First-principles data

orthorhombic CrMoN2 (Pmm2), neutral Cr antisite on the Mo site (Cr_Mo), vs. pure elements, 32 atoms/cell
functional: PET-OMat-S (machine-learned potential)
defect formation energy: -0.38 eV